Computed values

PET-OMat-S (machine-learned potential) predicts that high-temperature clinoenstatite (magnesium metasilicate) (under biaxial strain of +1% in the (010) plane) has an energy relative to the unstrained cell of 1.422 meV/atom and a mean in-plane stress, positive in tension of 2.200 GPa.
GGA-PBEsol gives CdZn2S2Se (P3m1) (+2.4% biaxial strain in the (0001) plane, other dimensions held) a hole mass (harmonic mean over directions) of 0.282 m_e, an energy relative to the unstrained cell of 10.14 meV/atom and a mean in-plane stress, positive in tension of 3.167 GPa.
HSE06 hybrid DFT gives Ti3ZrO8 (Cm) a theoretical smallest direct gap of 4.531 eV.
PET-OMAD-S (machine-learned potential) gives TiSiTaC3 (C2221) a formation energy of -0.02 eV/atom.
GFN1-xTB (tight binding) predicts that MoW2NbSe8 (Pmm2) (under biaxial strain of -1.5% in the (010) plane) has a volume of 18.2 Å³/atom.
r2SCAN meta-GGA predicts that InLi3 (I4/mmm) has a volume of 18.5 Å³/atom.
vdW-DF-cx gives MgGeO2 (P4mm) a lowest optical phonon at the zone centre (negative if imaginary) of 96.46 cm⁻¹.
GGA-PBEsol gives NiPtSi2 (Pmn2_1) ([010] axis strained uniaxially by +1.5%) a volume of 13.5 Å³/atom.
GGA-PBE gives AlInSc3N5 (I4mm) ((110) in-plane biaxial strain of +3%, no out-of-plane cell relaxation) a mean electron effective mass of 0.27 m_e.
GGA-PBEsol gives Au2Na (Fd-3m) ((001) in-plane biaxial strain of -1.5%, no out-of-plane cell relaxation) (remark: without LO-TO splitting) a highest zone-center phonon frequency of 242 cm-1.
SevenNet-l3i5 (machine-learned potential) predicts that SiGe (R-3m) (+2% biaxial strain in the (0001) plane, other dimensions held) has a lowest optical phonon at the zone centre (negative if imaginary) of 107.2 cm⁻¹.
r2SCAN meta-GGA gives GaSc4N5 (Immm) a formation energy of -1.76 eV/atom.
HSE06@PBE gives ZnMgBa4As4 (I222) (under biaxial strain of -0.75% in the (001) plane) (remark: doubtful: the step to a band edge, which was taken from another method's bands, may not hold here) a theoretical smallest direct gap of 1.370 eV.
GGA-PBEsol predicts that SrCa2P2O8 (R-3m) ([0001] axis strained uniaxially by +2.4%) has an energy relative to the unstrained cell of 3.573 meV/atom and a uniaxial stress, positive in tension of 4.054 GPa.
GFN1-xTB (tight binding) predicts that white tin (elemental tin) (remark: without LO-TO splitting) has a highest zone-center phonon frequency of 209 cm-1. Measurements on Sn (I41/amd) find a highest zone-centre phonon of 132.5 cm⁻¹ (β-Sn, Γ5 mode, neutron scattering).
PET-OMat-S (machine-learned potential) predicts that RuWNb2O8 (Cmm2) (remark: without LO-TO splitting) has a highest zone-center phonon frequency of 704 cm-1.